Computed values

According to DFT (LDA), K3GeSe3 (C2/m) (biaxially strained by -3.6% in the (010) plane) has an atomic volume of 27.7 A^3/atom.
According to hybrid DFT (HSE06), CsRb4I4Cl (Immm) has an atomic volume of 50.0 A^3/atom.
At the DFT (r2SCAN) level, Mo2RhAl9 (P312) shows a ρ_calc of 4.992 g cm⁻³, a mean NN distance of 2.696 Å, a lattice parameter a of 4.848 Å, a c of 8.785 Å and a ⟨d⟩ from the Rh site to its 12 NNs of 2.732 Å.
According to HSEsol+SOC, InAuTe4 (C2/m) has an average DOS within approximately ±0.2 eV of the Fermi level of 0.361 states/eV per atom.
According to DFT (LDA), zincblende aluminum phosphide (F-43m) (uniaxial strain ε = +2.4% along [111]) has an energy relative to the unstrained structure of 5.369 meV per atom and a uniaxial normal stress (compression negative) of 3.589 GPa.
At the PBEsol+U level, Cs2PuBr3Cl3 (P1) shows a largest single-site spin moment (m_max) of 4.069 Bohr magnetons.
According to DFT (LDA), LuHTeSe (Pm) (remark: doubtful: the gap is so narrow that the bands may be inverted) has a hole effective mass m_h* harmonically averaged over directions of 0.265 mₑ.
According to PET-OMAD-S (machine-learned potential), InCdBiBr5Cl (P1) has a Voigt–Reuss–Hill shear modulus of 5.43 GPa, a polycrystalline Young's modulus (Hill) of 14.73 GPa, a highest zone-center phonon frequency of the computed cell of 191.8 1/cm, a ΔE_mix vs. P312 InCdBiCl6 and P312 InCdBiBr6 of 0.457 meV per atom, a Poisson's ratio ν_H in the Hill approximation of 0.356 and a longitudinal sound velocity v_l (polycrystalline) of 2.273 km/s.
According to hybrid DFT (HSE06), Y3Ir2Pd (P4/mmm) (remark: doubtful) has an average DOS within approximately ±0.2 eV of the Fermi level of 0.418 states/eV per atom.
At the HSE06+D3 level, TiSe2Br2 (C2/m) shows a ⟨d⟩ from the Ti site to its 8 NNs of 2.642 Å.
According to DFT (LDA), ordered Sc0.5Al0.5N (R-3m) (biaxially strained by +1% in the (0001) plane) has a computed energy gap of 0.37 eV.
At the DFT-PBEsol level, Al2BPAs2 (P3m1) (+1% biaxial strain in the (0001) plane) shows a computed direct band gap of 0.257 eV.
At the DFT-PBEsol level, AuAgK2Cs2Sb2 (P-1) (remark: doubtful) shows an average electronic part of the relative permittivity of 7.603 and a long-wavelength index of refraction (isotropic average) of 2.757.
At the hybrid DFT (HSE06) level, Ta2V (P4/nmm) shows an atomic volume of 16.6 A^3/atom.
According to evGW0@PBEsol, BaS (barium sulfide) (R3m) has a computed direct band gap of 3.917 eV. In experiments on BaS (phase not stated), the smallest direct gap is 3.94 eV (2 K, at X).
At the DFT-PBEsol level, AlPd2 (Cmc21) (same cell size and shape as Au2Al) shows an average DOS within approximately ±0.2 eV of the Fermi level of 0.373 states/eV per atom.
At the DFT (r2SCAN) level, Co3Ga (I4/mmm) shows an average DOS within approximately ±0.4 eV of the Fermi level of 0.796 states/eV per atom, a spin polarization P close to the Fermi level of -62.54 %, a highest zone-center phonon frequency of the computed cell of 278.4 1/cm and a largest single-site spin moment (m_max) of 2.099 Bohr magnetons.
According to DFT (r2SCAN), CsGaS2 (R-3m) (remark: without LO-TO splitting) has a highest optical phonon frequency at Γ of 312 1/cm.
At the DFT (r2SCAN) level, Au2RhSc (P4/mmm) (remark: without LO-TO splitting) shows a highest optical phonon frequency at Γ of 223 1/cm.
According to DFT-PBEsol, Sn2Pd (Fm-3m) has an average DOS within approximately ±0.2 eV of the Fermi level of 0.389 states/eV per atom, an average Fermi velocity of 9.598 10⁵ m/s, a Voigt–Reuss–Hill shear modulus of 22.65 GPa, a polycrystalline Young's modulus (Hill) of 62.85 GPa, an elastic stiffness constant C11 of 126.9 GPa and an elastic stiffness constant C12 of 75.99 GPa.
According to hybrid DFT (HSE06), CdHf (P4/nmm) (remark: doubtful) has an average Fermi velocity of 6.057 10⁵ m/s.
At the DFT-PBEsol level, monoclinic barium bismuthate (C2/m) shows a lowest optical phonon frequency at Γ (imaginary shown as negative) of 49.35 1/cm.
According to DFT-PBEsol, ordered Sn0.5Ge0.25Si0.25 (R3m) has a bulk modulus K of 57 GPa.
According to hybrid DFT (HSE06), RuTa3 (Immm) (remark: doubtful: it includes the strain energy of another functional's geometry) has a formation enthalpy of -0.36 eV atom⁻¹.